r2SCAN+rVV10 gives the CaRh₂B₂ (111) surface (Fddd) an E_vac − EF of 3.38 eV.